Calculated properties

CHGNet 0.3.0 (machine-learned potential) run on Ba6InGaO10 in I-42m (remark: without LO-TO splitting) finished: highest-frequency Γ mode without LO–TO splitting = 545 cm-1
r2SCAN+D3(BJ) run on Ti2SSe3 in Pm, uniaxial [100] strain of +3% (remark: without LO-TO splitting) finished: highest-frequency Γ mode without LO–TO splitting = 354 cm-1